First-principles data

Task: estimate the r2SCAN + SOC result for Cs4RbK3Cl8 (R-3m).
Answer: hole-band spin splitting 0.00 meV, spin-splitting parameter α of the valence band 0.00 eV Å, spin-splitting energy ΔE (CB) 0.00 meV and k-linear conduction-band spin-splitting coefficient 0.00 eV Å

Q: What does DFT (r2SCAN) give for Pt2As2O7 (Fd-3m)?
A: The CBM effective mass is 1.10 m₀.

Q: What does r2SCAN+rVV10 shifted to the HSE06 gap give for C8H12MnN2O4S (Pmc21)?
A: The direct absorption onset at α = 1 μm⁻¹ is 5.14 eV, the calculated onset energy in excess of the band gap Eg is 0.49 eV, the direct absorption onset at α = 10 μm⁻¹ is 6.26 eV, the optical absorption coefficient for vertical transitions at a wavelength of 589 nm is 0.00 per μm and the ideal PCE at 0.5 μm absorber thickness (direct transitions only) is 0.0 %.

Q: What does r2SCAN + SOC give for CsRbAu4P2 (I-4m2)?
A: The hole-band spin splitting is 0.00 meV, the spin-splitting energy ΔE (CB) is 0.00 meV and the k-linear conduction-band spin-splitting coefficient is 0.18 eV Å.

Q: What does DFT (r2SCAN) give for CaLuCuSe2S (Cmcm)?
A: The distance to the convex hull is 1 meV/atom, the cohesive energy of the solid is 4.81 eV atom⁻¹ and the volumetric mass density is 6.06 g/cc.

Q: What does r2SCAN+U+rVV10 give for Ni(N2H5)2(SO4)2 (P-1)?
A: The hydrostatic pressure coefficient of the energy gap is -16.1 meV/GPa, the calculated dE_g/d ln V is 0.80 eV, the calculated logarithmic volume derivative of the minimum direct bandgap is 0.69 eV, the slope of ln(magnetic moment) vs. ln(volume) is 0.00 and the inverse volume compressibility is 49.5 GPa.

Task: estimate the r2SCAN shifted to the HSE06 gap result for ScOsO4 (P21/c).
Answer: RI (long-wavelength limit) 2.71, high-frequency dielectric constant 7.34, index of refraction n for 589 nm light 3.49, static electronic birefringence 0.313, 589 nm birefringence 1.038 and direct absorption onset at α = 1 μm⁻¹ 2.21 eV

Task: estimate the hybrid DFT (HSE06) result for ScMoO4Cl (P4/nmm).
Answer: calculated lowest direct bandgap 4.49 eV and calculated energy gap including spin-orbit interaction 4.35 eV